Simulation summary

Task: estimate the r2SCAN meta-GGA result for a single N-for-O substitution in an amorphous InGaZnO4 model obtained by cooling at 270 K ps⁻¹ (charge -1, as a nitride ion, with N bonded to Ga at 1.87 Å, Zn at 1.91 Å, Zn at 1.98 Å, In at 2.19 Å) (remark: a learned potential made the glass).
Answer: highest local vibrational mode frequency of the defect (harmonic, frozen host) 658 cm-1 and q_Bader of that N -1.57 e

Task: estimate the r2SCAN meta-GGA result for one F atom replacing one O atom in amorphous In-Ga-Zn oxide (In:Ga:Zn atomic ratio 5:1:6) (q = +1, μ3-fluoride, In–F = 2.18, 2.29, 2.35 Å) (remark: a learned potential made the glass).
Answer: highest local vibrational mode frequency of the defect (harmonic, frozen host) 379 cm-1 and q_Bader of that F -0.81 e